Computed values

formula, space group, system, theory, remark, result
ZrHfO₄, Pc, "H–W defect pair (Hᵢ–W_Hf), N↑ − N↓ equivalent to 2 μB at q = -1 and 1 μB at q = -2, higher-lying local minimum at q = -2", r²SCAN, "the host also self-traps holes; such barriers missed their lab check, and real ones can be far lower", classical hole capture barrier at charge -2 from the configuration coordinate diagram 2.39 eV
wurtzite ZnO, P63mc, "Au on Zn's site, net spin 0 μB at charge +1 and 1 μB at charge 0", HISS, "a lower electronic state was found; one vibration describes it poorly; such barriers missed their lab check, and real ones can be far lower", "classical e⁻ capture barrier (CCD curve crossing, q_initial = +1) 0.00 eV; activation barrier for capture of an electron at charge +1, Marcus model 0.00 eV; classical hole capture barrier at charge 0 from the configuration coordinate diagram 0.00 eV; hole capture barrier from Marcus theory (initial charge state 0) 0.01 eV"
alpha-Al2O3, R-3c, "interstitial Mo, net spin 3 μB at charge +3 and 2 μB at charge +2", HISS, "the same atoms are lower as another defect; such barriers missed their lab check, and real ones can be far lower", classical hole capture barrier at charge +2 from the configuration coordinate diagram 0.89 eV; hole capture barrier from Marcus theory (initial charge state +2) 0.78 eV
monoclinic ZrO₂, -, "C interstitial (Cᵢ), N↑ − N↓ equivalent to 1 μB at q = -3 and 0 μB at q = -4, higher-lying local minimum at q = -3", HSE06, "one charge is never the lowest (negative U); the same atoms are lower as another defect; such barriers missed their lab check, and real ones can be far lower", "classical e⁻ capture barrier (CCD curve crossing, q_initial = -3) 0.10 eV; activation barrier for capture of an electron at charge -3, Marcus model 0.05 eV"
beta-Ga₂O₃, C2/m, "Sb substituting for Ga (Sb_Ga), 6-fold O-coordinated Ga site, mean distance 2.00 Å, total magnetic moment 0 μB for q = +2 and 1 μB for q = +1", HSE06, "one charge is never the lowest (negative U); from an extrapolated curve; such barriers missed their lab check, and real ones can be far lower", "classical e⁻ capture barrier (CCD curve crossing, q_initial = +2) 0.08 eV; activation barrier for capture of an electron at charge +2, Marcus model 0.11 eV"
bixbyite In2O3, Ia-3, "Ga on In's site next to a vacancy of In, on the In site with 6 O neighbours at a mean 2.19 Å and the In site with 6 O neighbours at a mean 2.19 Å, net spin 1 μB at charge 0 and 0 μB at charge -1", DD-r2SCAN, "the host also self-traps holes; from an extrapolated curve; such barriers missed their lab check, and real ones can be far lower", classical hole capture barrier at charge -1 from the configuration coordinate diagram 0.29 eV
wurtzite GaN, P63mc, "interstitial F next to interstitial H, net spin 1 μB at charge +1 and 0 μB at charge 0, in a metastable form at charge 0", HSE06, "the same atoms are lower as another defect; such barriers missed their lab check, and real ones can be far lower", "classical e⁻ capture barrier (CCD curve crossing, q_initial = +1) 0.39 eV"
alpha-quartz SiO₂, P3₂21, "Li–Mg defect pair (Liᵢ–Mg_Si), N↑ − N↓ equivalent to 1 μB at q = +2 and 2 μB at q = +1, higher-lying local minimum at q = +1", r²SCAN, "it has rearranged away from the named sites; the same atoms are lower as another defect; a lower electronic state was found; one vibration describes it poorly; one charge would lose its carrier to a band; from an extrapolated curve; such barriers missed their lab check, and real ones can be far lower", "classical e⁻ capture barrier (CCD curve crossing, q_initial = +2) 0.71 eV; activation barrier for capture of an electron at charge +2, Marcus model 0.68 eV; hole capture barrier from Marcus theory (initial charge state +1) 1.02 eV"
sinoite (Si₂N₂O), -, "B substituting for Si (B_Si), N↑ − N↓ equivalent to 2 μB at q = +1 and 1 μB at q = 0", DD-r2SCAN, "from an extrapolated curve; such barriers missed their lab check, and real ones can be far lower", classical hole capture barrier at charge 0 from the configuration coordinate diagram 0.00 eV
monoclinic HfO₂, P2₁/c, "Cu–Sc defect pair (Cuᵢ–Sc_Hf), N↑ − N↓ equivalent to 0 μB at q = 0 and 1 μB at q = -1, higher-lying local minimum at q = 0", r²SCAN, "one charge is never the lowest (negative U); from an extrapolated curve; such barriers missed their lab check, and real ones can be far lower", "classical e⁻ capture barrier (CCD curve crossing, q_initial = 0) 0.14 eV; activation barrier for capture of an electron at charge 0, Marcus model 0.15 eV"
diamond cubic Si, Fd3̄m, "Sb–As defect pair (Sb_Si–As_Si), N↑ − N↓ equivalent to 1 μB at q = +1 and 0 μB at q = 0", r²SCAN, "it has rearranged away from the named sites; the pair isn't bound at some charges; one vibration describes it poorly; from an extrapolated curve; such barriers missed their lab check, and real ones can be far lower", "classical e⁻ capture barrier (CCD curve crossing, q_initial = +1) 0.02 eV"
4H-SiC, -, "N–S defect pair (Nᵢ–S_C), h configuration on the C sublattice, M(q = +1) = 0 μ_B, M(q = 0) = 1 μ_B, with the q = 0 state metastable", HSE06, "one charge is never the lowest (negative U); from an extrapolated curve; such barriers missed their lab check, and real ones can be far lower", "classical e⁻ capture barrier (CCD curve crossing, q_initial = +1) 0.02 eV; activation barrier for capture of an electron at charge +1, Marcus model 0.04 eV"
quartz-type GeO₂, -, "Ge vacancy defect (v_Ge), N↑ − N↓ equivalent to 1 μB at q = -3 and 0 μB at q = -4", r²SCAN, "one charge is never the lowest (negative U); an unsure charge correction; one vibration describes it poorly; such barriers missed their lab check, and real ones can be far lower", "classical e⁻ capture barrier (CCD curve crossing, q_initial = -3) 0.06 eV"
rutile TiO2, P42/mnm, "vacancy of Ti, net spin 2 μB at charge 0 and 1 μB at charge -1", r²SCAN, "one charge is never the lowest (negative U); one vibration describes it poorly; depends on the cell's size; from an extrapolated curve; such barriers missed their lab check, and real ones can be far lower", "classical e⁻ capture barrier (CCD curve crossing, q_initial = 0) 0.01 eV; activation barrier for capture of an electron at charge 0, Marcus model 0.01 eV"
InGaZnO4, P2/m, "Si on Ga's site next to a vacancy of Ga, with its cations ordered, net spin 1 μB at charge -1 and 0 μB at charge -2, in a metastable form at charge -1", HSE06, "one charge is never the lowest (negative U); from an extrapolated curve; such barriers missed their lab check, and real ones can be far lower", classical hole capture barrier at charge -2 from the configuration coordinate diagram 0.20 eV
hexagonal La₂O₃, P3̄m1, "Bi substituting for La (Bi_La), N↑ − N↓ equivalent to 0 μB at q = 0 and 1 μB at q = -1, higher-lying local minimum at q = 0", DD-r2SCAN, "one charge is never the lowest (negative U); from an extrapolated curve; such barriers missed their lab check, and real ones can be far lower", "classical e⁻ capture barrier (CCD curve crossing, q_initial = 0) 0.00 eV; activation barrier for capture of an electron at charge 0, Marcus model 0.00 eV"
zinc-blende GaSb, F4̄3m, "Ga vacancy defect (v_Ga), N↑ − N↓ equivalent to 1 μB at q = -2 and 0 μB at q = -3", DD-r2SCAN, "depends on the cell's size; from an extrapolated curve; such barriers missed their lab check, and real ones can be far lower", classical hole capture barrier at charge -3 from the configuration coordinate diagram 1.13 eV
zinc-blende SiGe, F-43m, "Ir on Si's site, an ordered alloy, net spin 0 μB at charge +1 and 1 μB at charge 0", HSE06, "from an extrapolated curve; such barriers missed their lab check, and real ones can be far lower", "classical e⁻ capture barrier (CCD curve crossing, q_initial = +1) 0.45 eV"
ZB GaAs, -, "O substituting for As (O_As), N↑ − N↓ equivalent to 1 μB at q = 0 and 0 μB at q = -1", DD-r2SCAN, "one charge is never the lowest (negative U); one vibration describes it poorly; the carrier changes its orbital on the way; such barriers missed their lab check, and real ones can be far lower", "classical e⁻ capture barrier (CCD curve crossing, q_initial = 0) 0.05 eV"
tetragonal TiSrO₃, -, "Os substituting for Ti (Os_Ti), N↑ − N↓ equivalent to 1 μB at q = -1 and 0 μB at q = -2", r²SCAN, "depends on the cell's size; may include a distortion of the host itself; from an extrapolated curve; such barriers missed their lab check, and real ones can be far lower", classical hole capture barrier at charge -2 from the configuration coordinate diagram 1.98 eV
zinc-blende InP, F-43m, "Pd on In's site, net spin 3 μB at charge 0 and 2 μB at charge -1", HSE06, "the spin is unsure; from an extrapolated curve; such barriers missed their lab check, and real ones can be far lower", "classical e⁻ capture barrier (CCD curve crossing, q_initial = 0) 0.35 eV"
wurtzite AlN, P63mc, "Os on Al's site, net spin 1 μB at charge 0 and 2 μB at charge -1", HISS, "such barriers missed their lab check, and real ones can be far lower", "classical e⁻ capture barrier (CCD curve crossing, q_initial = 0) 0.88 eV; activation barrier for capture of an electron at charge 0, Marcus model 0.80 eV"
diamond-cubic Ge, -, "N–Al defect pair (N_Ge–Al_Ge), N↑ − N↓ equivalent to 0 μB at q = 0 and 1 μB at q = -1", HISS, "one charge is never the lowest (negative U); the carrier changes its orbital on the way; such barriers missed their lab check, and real ones can be far lower", classical hole capture barrier at charge -1 from the configuration coordinate diagram 0.01 eV
h-BN, P63/mmc, "Al on B's site, net spin 0 μB at charge 0 and 1 μB at charge -1", HISS, "one charge is never the lowest (negative U); one vibration describes it poorly; from an extrapolated curve; such barriers missed their lab check, and real ones can be far lower", "classical e⁻ capture barrier (CCD curve crossing, q_initial = 0) 0.27 eV; activation barrier for capture of an electron at charge 0, Marcus model 0.24 eV; hole capture barrier from Marcus theory (initial charge state -1) 2.47 eV"